| Compound | Space group | System | Method | Mean outward shift of the defect site's first shell of neighbours [Å] | Largest shift of a host atom [Å] |
|---|---|---|---|---|---|
| Al<sub>3</sub>FeCo<sub>2</sub>Ni<sub>2</sub> | I4mm | neutral Ni monovacancy (V<sub>Ni</sub>), cell size N<sub>atoms</sub> = 32 | GGA-PBEsol | -0.033 | 0.099 |
| InTe | P-6m2 | neutral Te monovacancy (V<sub>Te</sub>) (site 1 of 2), cell size N<sub>atoms</sub> = 32 | PBE+D3(BJ) | -0.361 | 0.367 |
| VNbC<sub>2</sub> | P-6m2 | neutral Nb monovacancy (v<sub>Nb</sub>), cell size N<sub>atoms</sub> = 36 | GGA-PBEsol | 0.129 | 0.256 |
| ordered GaP<sub>0.5</sub>Sb<sub>0.5</sub> | P-4m2 | neutral antisite P on the Ga sublattice (P<sub>Ga</sub>), cell size N<sub>atoms</sub> = 32 | GGA-PBE | 0.006 | 0.207 |